formula & theory & remark & result \\
\hline
Pmmn CuTe(001) on P212121 BeO2H2(101) & r2SCAN+rVV10 & this method failed a lab check: work of separation & W$_{sep}$ 0.241 J/m^2 \\
cubic PrB$_6$ (111) on fcc Cu (100), lattice match 3 & r2SCAN+rVV10 & - & W$_{sep}$ 2.31 J/m^2; shortest nearest-neighbor distance across the interface 2.02 angstrom; ΔΦ (PrB$_6$ relative to Cu) -0.545 eV \\
Pm-3m MgAu(100) on Fm-3m Cu(100), fit 3 & r2SCAN+rVV10 & - & W$_{sep}$ 2.63 J/m^2; shortest nearest-neighbor distance across the interface 2.44 angstrom; ΔΦ (MgAu relative to Cu) 0.0966 eV \\
mullite-type Bi$_2$Al$_4$O$_9$ (010) on cubic CaF$_2$ (110) & r2SCAN+rVV10 & - & W$_{sep}$ 0.515 J/m^2; shortest nearest-neighbor distance across the interface 2.45 angstrom; interface dipole potential -0.306 eV \\
AuCu3-type TmIn$_3$ (100) on monoclinic HfO$_2$ (11-1) & r2SCAN+rVV10 & this method failed a lab check: work of separation & W$_{sep}$ 1.38 J/m^2 \\
R-3m RbTbS2(10-14) on R-3c AlF3(11-20) & r2SCAN+rVV10 & - & W$_{sep}$ 0.612 J/m^2; shortest nearest-neighbor distance across the interface 2.35 angstrom; interface dipole potential -2.44 eV \\
hexagonal Hf$_2$S (10-10) on orthorhombic BaMgF$_4$ (010) & r2SCAN+rVV10 & this method failed a lab check: work of separation & W$_{sep}$ 0.507 J/m^2 \\
fcc Cu (111) on rhombohedral Ca$_2$AsI (0001) & r2SCAN+rVV10 & this method failed a lab check: work of separation & W$_{sep}$ 0.392 J/m^2 \\
P4/nmm BaZrN2(001) on F-43m AlSb(110) & r2SCAN+rVV10 & - & W$_{sep}$ 0.364 J/m^2; shortest nearest-neighbor distance across the interface 3.53 angstrom; interface dipole potential -1.49 eV \\
face-centered cubic Ag (100) on tetragonal Si$_3$Ge (210) [diamond structure (310)] & r2SCAN+rVV10 & this method failed a lab check: work of separation & W$_{sep}$ 1.86 J/m^2 \\
C49 ZrSi$_2$ (010) on rhombohedral BaTiF$_6$ (10-10) & r2SCAN+rVV10 & this method failed a lab check: work of separation & W$_{sep}$ 1.16 J/m^2 \\
fcc Au (111) on half-Heusler TaRuSb (110) & r2SCAN+rVV10 & this method failed a lab check: work of separation & W$_{sep}$ 2.73 J/m^2 \\
trigonal Sc$_2$C (0001) on cubic CdSe (110) & r2SCAN+rVV10 & this method failed a lab check: work of separation & W$_{sep}$ 2.24 J/m^2 \\
Fm-3m TaC(100) on P42/mnm SnO2(100) & r2SCAN+rVV10 & this method failed a lab check: work of separation & W$_{sep}$ 1.86 J/m^2 \\
Pmmn Ag3Sn(001) on P63/mmc Ti(10-10) & r2SCAN+rVV10 & - & W$_{sep}$ 3.38 J/m^2; shortest nearest-neighbor distance across the interface 2.86 angstrom; ΔΦ (Ag$_3$Sn relative to Ti) 0.538 eV \\
P63/mmc Ti3Al(10-10) on Fm-3m BaS(100) & r2SCAN+rVV10 & this method failed a lab check: work of separation & W$_{sep}$ 1.65 J/m^2 \\
tetragonal HfH$_2$ (112) on cubic Sc$_2$O$_3$ (100) & r2SCAN+rVV10 & this method failed a lab check: work of separation & W$_{sep}$ 1.67 J/m^2 \\
Im-3m V(100) on Pnma NdRhO3(001) & r2SCAN+rVV10 & this method failed a lab check: work of separation & W$_{sep}$ 5.35 J/m^2 \\
zinc-blende BeTe (110) on cubic Ge (110), lattice match 2 & r2SCAN+rVV10 & - & W$_{sep}$ 1.10 J/m^2; shortest nearest-neighbor distance across the interface 2.27 angstrom; interface dipole potential -0.163 eV \\
hexagonal WB$_2$ (0001) on fcc Au (110), lattice match 4 & r2SCAN+rVV10 & - & W$_{sep}$ 3.70 J/m^2; shortest nearest-neighbor distance across the interface 2.71 angstrom; ΔΦ (WB$_2$ relative to Au) -0.258 eV \\
fcc Au (111) on orthorhombic LaInO$_3$ (110) & r2SCAN+rVV10 & this method failed a lab check: work of separation & W$_{sep}$ 0.830 J/m^2 \\
tetragonal MgH$_2$ (110) on hexagonal MoTe$_2$ (0001), lattice match 2 & r2SCAN+rVV10 & - & W$_{sep}$ 0.271 J/m^2; shortest nearest-neighbor distance across the interface 2.97 angstrom; interface dipole potential 0.0176 eV \\
tetragonal TiAl (001) on tetragonal Bi$_2$OS$_2$ (001) & r2SCAN+rVV10 & this method failed a lab check: work of separation & W$_{sep}$ 3.50 J/m^2 \\
tetragonal HfSiS (001) on cubic ZrRh$_3$ (100) & r2SCAN+rVV10 & - & W$_{sep}$ 2.24 J/m^2; shortest nearest-neighbor distance across the interface 2.22 angstrom; ΔΦ (HfSiS relative to ZrRh$_3$) -0.0227 eV \\
Cmce P(010) on I4/mmm Ca4As2O(001) & r2SCAN+rVV10 & - & W$_{sep}$ 0.712 J/m^2; shortest nearest-neighbor distance across the interface 2.99 angstrom; interface dipole potential 1.02 eV \\
Pnma MoO3(100) on I-42d ZnSiAs2(110) & r2SCAN+rVV10 & - & W$_{sep}$ 0.598 J/m^2; shortest nearest-neighbor distance across the interface 1.68 angstrom; interface dipole potential 1.14 eV \\
cubic PdCu$_3$ (110) on cubic LaSn$_3$ (100) & r2SCAN+rVV10 & - & W$_{sep}$ 2.73 J/m^2; shortest nearest-neighbor distance across the interface 2.54 angstrom; ΔΦ (PdCu$_3$ relative to LaSn$_3$) -0.123 eV \\
hexagonal Mg (0001) on cubic CoSi$_2$ (111) & r2SCAN+rVV10 & - & W$_{sep}$ 2.00 J/m^2; shortest nearest-neighbor distance across the interface 2.59 angstrom; ΔΦ (Mg relative to CoSi$_2$) -1.37 eV \\
chalcopyrite MgGeAs$_2$ (001) on trigonal BaZnO$_2$ (01-12) & r2SCAN+rVV10 & - & W$_{sep}$ 1.22 J/m^2; shortest nearest-neighbor distance across the interface 1.87 angstrom; interface dipole potential 0.103 eV \\
tetragonal LaOF (100) on cubic InP (110) & r2SCAN+rVV10 & - & W$_{sep}$ 1.26 J/m^2; shortest nearest-neighbor distance across the interface 2.16 angstrom; interface dipole potential -2.38 eV \\
Pm-3m Ba3SnO(111) on Fm-3m Au(111) & r2SCAN+rVV10 & - & W$_{sep}$ 2.10 J/m^2; shortest nearest-neighbor distance across the interface 2.90 angstrom; ΔΦ (Ba$_3$SnO relative to Au) -2.68 eV \\
tetragonal TiAl (101) on orthorhombic ZnGeN$_2$ (010) & r2SCAN+rVV10 & this method failed a lab check: work of separation & W$_{sep}$ 3.06 J/m^2 \\